First-principles data

Q: What does HSE12 give for a (1 0 0)-oriented surface of tetragonal IrCs2Cl4Br2 (space group I4/mmm) (3.7 Å slab)?
A: The net magnetic moment μ is 0.11 μ_B/atom.

Q: What does r2SCAN+D3(BJ)-ATM give for a free-standing 2D crystal of monoclinic Hf3S2SeTe3 (space group Cm) (2 layers thick)?
A: The near-Fermi-level density of states (DOS, window half-width ≈ 0.2 eV) is 0.105 states/eV per atom.

Task: estimate the r²SCAN result for orthorhombic WUC2 (space group Pnma).
Answer: ΔHf -0.41 eV per atom

Q: What does HSE give for Si at the O position in rutile vanadium dioxide (space group P42/mnm) (12.5% Si doping) (remark: doubtful: the cells may differ in a second way, such as a distortion that only some of them made, so their differences needn't come from the stated change)?
A: The net spin magnetisation per cell is 8 μ_B and the maximum site-projected spin moment is 1.689 μ_B.

Task: estimate the HSE result for In substituting for Ti in NiAs-type TiSe (space group P63/mmc) (1 in 18).
Answer: near-Fermi-level density of states (DOS, window half-width ≈ 0.4 eV) 0.374 states/eV per atom

Task: estimate the HSE result for a neutral Y antisite on the Pd site (site 3 of 4) in tetragonal Pd9Ti2Y (space group P4/mmm) (24-atom cell, μi = μi(pure element)) (remark: doubtful: it includes the strain energy of another functional's geometry).
Answer: E_f 2.43 eV

Task: estimate the HSE result for a (11-20)-oriented surface of rhombohedral DyNaSe2 (space group R-3m) (4.1 Å slab).
Answer: net magnetic moment μ 1.25 μ_B/atom

Q: What does HSE give for a (010) slab of Zr2O (about 8 Å thick, with hafnium in place of the outermost zirconium)?
A: The theoretical band gap is 0.00 eV.

Q: What does LDA give for a neutral Se vacancy (site 7 of 9) in Hf3Zr2SSe9 (space group P3m1) (45-atom cell) (remark: doubtful)?
A: The net spin magnetisation per cell is 0.002 μ_B and the maximum site-projected spin moment is 0.000 μ_B.

Task: estimate the OFR2 result for FeCo4Ni4 (space group I4/mmm) (remark: doubtful: it includes the strain energy of another functional's geometry).
Answer: ΔHf -0.01 eV per atom

Q: What does r2SCAN+SOC give for a (1 0 1)-oriented surface of tetragonal Sn2Ta (space group I4/mcm) (4.3 Å slab) (remark: doubtful: the cells may differ in a second way, such as a distortion that only some of them made, so their differences needn't come from the stated change)?
A: The E_surf is 0.96 J/m².

Q: What does PET-MAD-S 1.6 (machine-learned potential) give for tetragonal Al3AgY4 (space group P4/mmm) (remark: without LO-TO splitting)?
A: The highest Γ-point phonon frequency is 240 cm-1.

Q: What does HSE give for a neutral Ru-site vacancy (7-fold site) in triclinic Pt2Ru3La8 (space group P-1) (26-atom simulation cell)?
A: The near-Fermi-level density of states (DOS, window half-width ≈ 0.4 eV) is 0.620 states/eV per atom.

Q: What does r²SCAN give for tetragonal MoHfN (space group P4/nmm)?
A: The ΔHf is -1.28 eV per atom.

Q: What does r²SCAN give for orthorhombic Sn2Ti3Hf (space group Amm2)?
A: The near-Fermi-level density of states (DOS, window half-width ≈ 0.4 eV) is 0.761 states/eV per atom and the energy relative to the composition-weighted average of Ti2Sn and Hf2Sn in their P63/mmc forms is 53.4 meV atom⁻¹.

Task: estimate the LDA result for monoclinic MnCr5 (space group C2/m).
Answer: near-Fermi-level density of states (DOS, window half-width ≈ 0.2 eV) 1.002 states/eV per atom